DFT results

the reaction Rh(acac)(cod)* + O* → Rh(cyclo[CH2CH2CHCHCH2CHCHCH])(acac)* + OH* on Rh(211), acac: acetylacetonate, cod: 1,5-cyclooctadiene / harmonic transition-state theory on optB88-vdW//rev-vdW-DF2 (remark: the same calculation in rev-vdW-DF2 missed its lab check on barriers; the barrier may be far too high, as the path may not begin at the reactant's lowest pose) / log10 of the site-normalized forward rate constant in s⁻¹ at unit coverages, 200 °C: -2.0 / log10 of the site-normalized forward rate constant in s⁻¹ at unit coverages, 300 °C: 0.7 / log10 of the site-normalized forward rate constant in s⁻¹ at unit coverages, 400 °C: 2.6